Simulation summary

| formula | space group | functional | heat of formation [eV per atom] |
|---|---|---|---|
| NiZnAs | F4̄3m | PBEsol | -0.25 |